amorphous InGaZnO<sub>4</sub>, In atom (bonded to 5 O; to 6 O without the defect; 2.42 Å from the defect) at an O vacancy (charge 0; the missing O was bonded to 3 In and 1 Zn; nearest metals In at 1.5 Å, In at 2.0 Å, In at 2.4 Å, Zn at 2.5 Å and Zn at 3.1 Å) / HSE06 on r²SCAN geometries (remark: such values missed their lab check, which had only other elements; a learned potential made the glass) / C_Q (e²qQ/h) of ¹¹⁵In -120 MHz